DFT results

## tetragonal calcium wolframate, crystal structure from r2SCAN with D4 dispersion
r2SCAN results
remark: of the electrons alone, at long wavelengths
refractive index: 1.90
birefringence: 0.0109
experimental value: refractive index 1.92 (tetragonal, anisotropic), size of the birefringence 0.017 (scheelite, at 589 nm)